Calculated properties

the dication [Fe(C2H3N3)2(H2O)4]²⁺ in water (octahedral, quintet, ligand bound by 2 ring N, protonated at ring N ×2; ligand, in any protonation state: 1,2,4-triazole) was studied in ωB97M-V/SMD//B3LYP-D4 with no outer waters, where its Fe–N(ring) Wiberg bond index equals 0.20, its lowest Fe–OH2 Wiberg bond index equals 0.14 and its maximum iron–water bond order (Wiberg) equals 0.15.
Within ωB97M-V/SMD//B3LYP-D4 with no outer waters, the dication [Fe(C3H4N2)2(OH)(H2O)3]²⁺ in water (octahedral, sextet, ligand bound by 2 ring N, protonated at ring N ×2; ligand, in any protonation state: imidazole) is found to have a Fe–N(ring) Wiberg bond index of 0.29, an iron–hydroxo Wiberg bond order (WBO) of 0.66, a lowest Fe–OH2 Wiberg bond index of 0.15 and a maximum iron–water bond order (Wiberg) of 0.18.